Simulation summary

- gaseous SiCl3(hfac)⁻, doublet, anion of: trichloro(hexafluoroacetylacetonato)silane: ωB97X-D3(BJ) smallest Cl-Si-O angle 86 degrees, largest Cl-Si-O angle 177 degrees, O-Si-O angle 93 degrees